Calculated properties

low-density a-InGaZnO4 (ρ = 5.24 g/cm³), O atom (bonded to 3 In and 1 Ga; 3.04 Å from the defect) (the higher in coupling of 2 such) at an O vacancy holding one H (charge +1; as H on metal; the missing O was bonded to 2 Ga and 1 Zn; nearest metals Ga at 1.8 Å, Ga at 2.1 Å, Zn at 2.7 Å, In at 3.6 Å and In at 3.9 Å) by r2SCAN (remark: such values missed their lab check; a learned potential made the glass) => ¹⁷O quadrupole coupling constant (C_Q) 2.60 MHz, asymmetry parameter of the nuclear quadrupole interaction 0.26
amorphous indium gallium zinc oxide with an atomic ratio of In:Ga:Zn = 1:3:6, O atom (bonded to 1 In, 1 Ga and 2 Zn; 2.99 Å from the defect) at an O vacancy (charge 0; the missing O was bonded to 1 In, 2 Ga and 1 Zn; nearest metals Ga at 1.7 Å, Ga at 1.7 Å, Zn at 1.8 Å, In at 2.7 Å and Ga at 3.2 Å) by LAK on r2SCAN geometries (remark: such values missed their lab check; a learned potential made the glass) => ¹⁷O quadrupole coupling constant (C_Q) 1.34 MHz
amorphous indium gallium zinc oxide with an atomic ratio of In:Ga:Zn = 1:3:2, O atom (bonded to 1 In and 2 Ga at 1.84 to 2.12 Å), defect-free, melt-quenched sample 5 by r2SCAN with semicore states (remark: such values missed their lab check; a learned potential made the glass) => ¹⁷O quadrupole coupling constant (C_Q) 6.04 MHz
amorphous indium gallium zinc oxide with an atomic ratio of In:Ga:Zn = 2:1:1, O atom (bonded to 4 In; 3.26 Å from the defect) at an O vacancy holding two H (charge +2; as one H on metal and a hydroxyl; the missing O was bonded to 1 In, 1 Ga and 1 Zn; nearest metals Ga at 1.8 Å, Zn at 2.1 Å, In at 2.1 Å, Ga at 3.0 Å and Zn at 3.6 Å) by r2SCAN (remark: such values missed their lab check; a learned potential made the glass; includes a lasting rearrangement of the glass) => ¹⁷O quadrupole coupling constant (C_Q) -1.34 MHz, asymmetry parameter of the nuclear quadrupole interaction 0.85
amorphous indium gallium zinc oxide with an atomic ratio of In:Ga:Zn = 1:2:1, O atom (bonded to 2 Ga and 1 Zn; 3.22 Å from the defect) at an O vacancy (charge 0; the missing O was bonded to 1 Ga and 3 Zn; nearest metals Zn at 1.5 Å, Zn at 1.6 Å, Zn at 1.6 Å, Ga at 2.7 Å and In at 3.5 Å) by HSE06 on r2SCAN geometries (remark: such values missed their lab check; a learned potential made the glass) => ¹⁷O quadrupole coupling constant (C_Q) 5.51 MHz
amorphous indium gallium zinc oxide with an atomic ratio of In:Ga:Zn = 3:1:1, O atom (bonded to 3 In and 1 Zn; 3.25 Å from the defect) at an O vacancy holding two H (charge +2; as one H on metal and a hydroxyl; the missing O was bonded to 3 In and 1 Ga; nearest metals Ga at 1.7 Å, In at 2.3 Å, In at 2.6 Å, In at 2.9 Å and In at 3.3 Å) by LAK on r2SCAN geometries (remark: such values missed their lab check; a learned potential made the glass) => ¹⁷O quadrupole coupling constant (C_Q) -2.73 MHz
amorphous In-Ga-Zn oxide (In:Ga:Zn = 4:2:3), O atom (bonded to 1 In and 2 Zn; 3.23 Å from the defect) at an O vacancy holding one H (charge +1; as H on metal; the missing O was bonded to 2 In and 2 Zn; nearest metals Zn at 1.8 Å, Zn at 1.9 Å, In at 2.0 Å, In at 2.6 Å and In at 3.7 Å) by r2SCAN (remark: such values missed their lab check; a learned potential made the glass) => ¹⁷O quadrupole coupling constant (C_Q) 5.54 MHz, asymmetry parameter of the nuclear quadrupole interaction 0.39
amorphous indium gallium zinc oxide with an atomic ratio of In:Ga:Zn = 10:1:1, O atom (bonded to 4 In; 3.44 Å from the defect) at interstitial H (charge -1; as a hydroxyl; nearest metals Zn at 2.5 Å, In at 2.6 Å, In at 2.7 Å, In at 3.4 Å and In at 3.6 Å) by r2SCAN (remark: such values missed their lab check; a learned potential made the glass; it may ionize in a larger cell; metals trap two of the electrons, and in HSE06 such forms are almost never as stable as charge +1; includes a lasting rearrangement of the glass) => ¹⁷O quadrupole coupling constant (C_Q) -1.29 MHz, asymmetry parameter of the nuclear quadrupole interaction 0.60
amorphous indium gallium zinc oxide with an atomic ratio of In:Ga:Zn = 4:1:1, O atom (bonded to 3 In and 1 Ga; 2.94 Å from the defect) at an O vacancy (charge 0; the missing O was bonded to 3 In and 1 Zn; nearest metals In at 1.7 Å, In at 2.1 Å, Zn at 2.3 Å, In at 2.4 Å and Zn at 3.3 Å) by r2SCAN (remark: such values missed their lab check; a learned potential made the glass; it may ionize in a larger cell) => ¹⁷O quadrupole coupling constant (C_Q) -2.81 MHz, asymmetry parameter of the nuclear quadrupole interaction 0.51
amorphous Ga-Zn oxide (Ga:Zn = 2:1), O atom (of a hydroxyl; neighbours Zn at 1.95 Å (which has 4 O), Zn at 2.04 Å (2 O), Zn at 2.08 Å (5 O); H at 0.995 Å; 0.99 Å from the defect) at interstitial H (charge -1; as a hydroxyl; nearest metals Zn at 2.4 Å, Zn at 2.5 Å, Zn at 2.6 Å, Zn at 2.8 Å and Ga at 2.8 Å) by LAK on r2SCAN geometries (remark: such values missed their lab check; a learned potential made the glass; metals trap two of the electrons, and in HSE06 such forms are almost never as stable as charge +1; includes a lasting rearrangement of the glass) => ¹⁷O quadrupole coupling constant (C_Q) -4.48 MHz, asymmetry parameter of the nuclear quadrupole interaction 0.14
amorphous indium gallium zinc oxide with an atomic ratio of In:Ga:Zn = 2:1:2, O atom (bonded to 2 In and 1 Ga; 3.33 Å from the defect) at an O vacancy (charge +2; the missing O was bonded to 3 In; nearest metals In at 2.5 Å, In at 2.5 Å, In at 2.5 Å, In at 3.3 Å and Zn at 3.4 Å) by LAK on r2SCAN geometries (remark: such values missed their lab check; a learned potential made the glass; includes a lasting rearrangement of the glass) => ¹⁷O quadrupole coupling constant (C_Q) 2.60 MHz
amorphous indium gallium zinc oxide with an atomic ratio of In:Ga:Zn = 5:1:6, O atom (bonded to 2 In, 1 Ga and 1 Zn; 3.01 Å from the defect) at interstitial H (charge -1; as a hydroxyl; nearest metals In at 2.6 Å, In at 2.7 Å, In at 2.7 Å, Zn at 2.8 Å and Ga at 2.9 Å) by LAK on r2SCAN geometries (remark: such values missed their lab check; a learned potential made the glass; metals trap two of the electrons, and in HSE06 such forms are almost never as stable as charge +1; includes a lasting rearrangement of the glass) => ¹⁷O quadrupole coupling constant (C_Q) 2.85 MHz